First-principles data

| Formula | Space group | Functional | Result |
|---|---|---|---|
| tetragonal TaRhPdPt | I-4m2 | r2SCAN | elastic shear modulus 110 GPa; E 291 GPa; Poisson's coefficient ν 0.32; crystal density 16.1 g cm⁻³; B 265 GPa; elastic anisotropy (universal index) 0.82 |
| rhombohedral Cs2PtU3O12 | R-3m | r2SCAN | U 5f electron count per atom (filled states) 2.4; VBM-referenced center of mass of the occupied U 5f partial DOS -2.45 eV; O 2p electron count per atom (filled states) 4.6; VBM-referenced center of mass of the occupied O 2p partial DOS -2.76 eV |
| Fr2NpI6 | Fm-3m | r²SCAN+rVV10 | volume per atom 46.3 Å³ per atom |
| monoclinic KTiVCl6 | C2/c | r²SCAN+U+rVV10 | energy above the convex hull 10 meV per atom; crystal density 2.43 g cm⁻³ |
| triclinic RaSc2(SeO3)4 | P-1 | r2SCAN | Sc 3d electron count per atom (filled states) 1.2; VBM-referenced center of mass of the occupied Sc 3d partial DOS -3.14 eV; Se 4p electron count per atom (filled states) 2.1; VBM-referenced center of mass of the occupied Se 4p partial DOS -4.75 eV; O 2p electron count per atom (filled states) 4.9; VBM-referenced center of mass of the occupied O 2p partial DOS -2.51 eV |
| orthorhombic RaLa2H8 | Immm | r2SCAN | mean Bader effective charge Q_B of Ra 1.43 e; mean Bader effective charge Q_B of La 1.88 e; mean Bader effective charge Q_B of H -0.65 e |
| CoPt5Cu4 | P4/mmm | r2SCAN | D(E_F) with spin-orbit interaction 0.69 per eV per atom; cohesive energy with SOC 4.74 eV/atom |
| cubic V6PtGe | Pm-3 | r2SCAN | Re(ε) at 633 nm -9.6; absorptive part ε_2 of the complex permittivity for 633 nm light 38 |